## O/RuAl(110) (Al–Ru-terminated surface), O areal density 1.3 nm⁻², minimum-energy site
rev-vdW-DF2 results
maximum displacement of the host atoms: 0.22 Å
energy cost of distorting the host lattice: 0.20 eV

## (Al_Ga + F) near the a-SiO<sub>2</sub>/a-InGaZnO<sub>4</sub> interface (model 2), 2.3 Å into the a-InGaZnO<sub>4</sub> from interface 1
HISS results
remark: one site in one model; the passivant doesn't stay bonded at the defect; its depth differs with its charge; not checked against measurements
fluorine binding energy (positive when bound, relative to the free atom) for a midgap Fermi level in amorphous InGaZnO<sub>4</sub>: 2.57 eV
fluorine binding energy (positive when bound, relative to the free atom) for E<sub>F</sub> at the bottom of the conduction band of amorphous InGaZnO<sub>4</sub>: 4.35 eV

## a-Ga-Zn-O (cation ratio Ga:Zn = 1:2), Zn atom (bonded to 4 O; 3.91 Å from the defect) at interstitial H (charge -1; as H on metal; nearest metals Ga at 1.6 Å, Ga at 2.4 Å, Zn at 3.0 Å, Zn at 3.2 Å and Zn at 3.3 Å)
LAK on r2SCAN geometries results
remark: such values missed their lab check; a learned potential made the glass; usually not the lowest form at this charge; includes a lasting rearrangement of the glass
⁶⁷Zn C_Q: 20.1 MHz

## amorphous In-Ga-Zn-O (In:Ga:Zn = 1:2:1), O atom (bonded to 1 In and 2 Ga; 2.12 Å from the defect) at interstitial H (charge +1; as a hydroxyl; nearest metals Ga at 2.4 Å, Zn at 2.6 Å, Ga at 2.7 Å, Ga at 3.3 Å and In at 3.4 Å)
r²SCAN results
remark: not checked against measurements; a learned potential made the glass; without the cell's charged background, about 0.2 eV higher per unit of positive charge; with the core hole its sign may differ
initial-state ΔBE(O 1s) vs. the O mean in the defect-free film: 0.07 eV
initial-state contribution to the O 1s binding energy shift, referenced to the same atom with no defect present: 0.23 eV

## a-In-Zn-O (cation ratio In:Zn = 5:1), O atom (bonded to 3 In and 1 Zn at 1.90 to 2.22 Å), sample 6, generated by quenching, no defect introduced
HSE06 on r2SCAN geometries results
remark: such values missed their lab check; a learned potential made the glass
C_Q (e²qQ/h) of ¹⁷O: -2.46 MHz

## amorphous InGaZnO4, reaction Zn-O + H2 → Zn-H + H-O of one molecule with one Zn-O bond, at one 1.97 Å bond picked for a low transition state, with the attacked Zn bonded to 4 O, and the leaving O to 2 Zn and 2 In at angles of 84°, 113° and 166° to the bond
transition-state theory on r2SCAN+rVV10 results
remark: not checked against measurements; a learned potential made the glass; may be several orders of magnitude too high; the search is unsure in glasses with a metal; reducing the cations instead may be far more favourable; no tunnelling or back reaction
log10 of the rate constant in s⁻¹ from the pre-reaction complex at 25 °C: 1.1
log10(r/s⁻¹) for the per-bond rate r at 25 °C and an equilibrium gas pressure of 1 bar: -8.3

## gas-phase abstraction Ti(CH3CH(CH3)O)4 + OH → Ti(CH3CH(CH3)O)3(CH3C(CH3)O) + H2O
ωB97X-D3(BJ) results
distance between the C and H atoms of the reacting bond in the first reactant: 1.11 Å
Mayer bond index for the C-H bond that reacts in the first reactant: 0.93
Hirshfeld charge of Ti in the first reactant: 0.60 e
Hirshfeld atomic charge of the carbon at the reaction centre in the first reactant: 0.04 e

## InF<sub>2</sub>(H<sub>2</sub>O)–OIn(OH)<sub>2</sub>(H<sub>2</sub>O) + H<sub>3</sub>O⁺(aq) (In–O acid hydrolysis, In<sub>2</sub>O<sub>3</sub> cluster model), reactants plus 3 explicit H2O, etchant conc. 1 M, hydrolysis route
r2SCAN-D4/SMD//B3LYP-D4 results
remark: this method missed its lab check; includes the metal's uptake of water; the metal may hold too few waters; forms with a further bridge, which can be much lower, were left out
free energy barrier to In–O bond breaking measured from the isolated reactants at 25 °C: -65.4 kJ mol⁻¹
Gibbs free energy change from the separated reactants to the product complex at 25 °C: -85.7 kJ mol⁻¹

## V_O + H near the interface of a-HfO<sub>2</sub> on a-SiO<sub>2</sub>, 2.0 Å into the a-HfO<sub>2</sub> from interface 1
HISS results
remark: one site in one model; a metastable level in HSE06; the glass itself may hold the carrier; the same calculation in HSE06 missed its lab check
thermodynamic transition level ε(+1/0) relative to the valence band maximum of amorphous HfO<sub>2</sub>: 5.86 eV

## silver-containing [1-10] symmetric tilt boundary Σ11(113) in bcc molybdenum, substitutional solute on the Mo site, 1.01 atoms nm⁻²
PBEsol + Landauer transport results
remark: the same calculation in r2SCAN missed its lab check on pure metals' clean boundaries; may not be converged
solute-induced increase in specific grain boundary resistance: 0.026 fΩ m²
RA product: 0.843 fΩ m²
average probability of electron reflection: 51.5 %
Landauer–Büttiker conductance per unit area: 0.6111 ×10¹⁵ S/m²

## the sublimation Bi2(Et)4(s) → Bi2(Et)4(g), molecular crystal, space group P21/c, 2 formula units per primitive cell
rev-vdW-DF2 results
remark: this method missed its lab check on differences between like compounds; probably too high, as the crystal has no thermal expansion or disorder
molar sublimation entropy Δ_subS_m(298 K, 1 bar): 243 J/(mol K)

## in-diffusion of H at ferromagnetic Ni(111), weakest-bound H, 14.7/nm² coverage (7 per cell), rest still adsorbed on the surface, transfer from the most stable site 0–2.15 Å deep to the most stable site 2.15–4.3 Å deep, no tunneling correction
BEEF-vdW + harmonic transition-state theory on rescaled rev-vdW-DF2 geometries and vibrations results
remark: not checked against measurements
rate constant at 200 °C expressed as log₁₀(k/s⁻¹): 6.9
rate constant at 300 °C expressed as log₁₀(k/s⁻¹): 8.0
rate constant at 400 °C expressed as log₁₀(k/s⁻¹): 8.7

## near-interface O interstitial in SiO<sub>2</sub>/Si(110), 1.2 Å deep in the Si from interface 2, bonds to 2 Si at charge 0 vs. 2 Si at charge -2
r²SCAN results
remark: one site in one model; one charge is only metastable; its rebonding leaves an atom further out short of a bond; the same calculation in HSE06 missed its lab check
E<sub>t</sub> − E<sub>v</sub> (0/-2), Si: 2.10 eV

## antipolar o-ZrO<sub>2</sub> (Pbca) with 12.5% Ga cation substitution compensated by 3.12% vacancies on the O sublattice, epitaxially strained to the (001) plane of the polar phase at 0% biaxial strain, in its own lowest-energy orientation, single Zr<sub>28</sub>Ga<sub>4</sub>O<sub>62</sub> SQS
HSE06 on r2SCAN+rVV10 geometries results
remark: not checked against measurements; the polar phase is strongly distorted
energy difference from the polar Pca2_1 film, E − E<sub>film</sub>(Pca2_1): 44.8 meV per formula unit

## ordered Hf<sub>0.5</sub>Zr<sub>0.5</sub>O<sub>2</sub> in Pc, complex of aluminum on the hafnium site and fluorine on the oxygen site, polar orthorhombic phase, Hf and Zr in alternate (001) planes, charge -1, spin 1/2, on the O site with 2 Hf and 1 Zr at a mean 2.11 Å, about C1 symmetry, nucleus: Zr with 7 O at 2.07 to 2.26 Å, 3.52 Å from the atom with the most spin
PBEsol on HSE06 geometries results
remark: not checked against measurements
⁹¹Zr quadrupole coupling constant C<sub>Q</sub>: -29.9 MHz

## a Ga vacancy near the interface of HfO2 on GaAs(110), 5.0 Å into the GaAs from interface 2, the lower (110) face of GaAs against HfO2, at a site bonded to 4 As
HISS results
remark: one site in one model; one charge is only metastable; the defect moves or rebonds away from this site; the same calculation in HSE06 missed its lab check
E(+2/+1) − E<sub>V</sub>, with E<sub>V</sub> of GaAs: -0.17 eV